DFT results

At the DFT-PBEsol level, AuCu2SbS4 in I-42m, No. 121 (+2% uniaxial strain along [001]) shows a calculated E_gap of 0.0 eV.
At the hybrid DFT (HSE06) level, Ga2AlP3 in I-4m2, No. 119 (at 3 GPa) shows a calculated E_gap of 2.2 eV.
At the DFT (LDA) level, GaAl2B2As5 in R3m, No. 160 shows a calculated E_gap of 0.4 eV.
According to r2SCAN+SOC, YCo2NiB in P4/mmm has a calculated E_gap of 0.0 eV.
At the WC level, GeSi2 in P3m1, No. 156 (-2.4% uniaxial strain along [0001]) shows a calculated E_gap of 0.2 eV.
At the DFT (r2SCAN) level, TaTiNbAu in P4mm, No. 99 (on the lattice of HfTiNbAu) shows a calculated E_gap of 0.0 eV.
At the vdW-DF2 level, ordered Sr0.25Ca0.75S in P4/mmm, No. 123 (-0.75% uniaxial strain along [110]) shows a calculated E_gap of 2.6 eV.
According to DD-RSH-CAM, CsCu2BiCl6 in R-3 (at 1 GPa) has a calculated E_gap of 5.5 eV.
At the LDA (VWN) level, YZn2SbO6 in R3 shows a calculated E_gap of 2.4 eV.
At the r2SCAN+rVV10 level, KRbLaYTe2S2 in P2/m, No. 10 shows a calculated E_gap of 2.0 eV.
At the PBEsol+DMFT level, Ba2PdCuP2 in Amm2, No. 38 shows a calculated E_gap of 0.0 eV.
According to SOGGA, TaSn3S5Se3 in Pm, No. 6 has a calculated E_gap of 0.0 eV.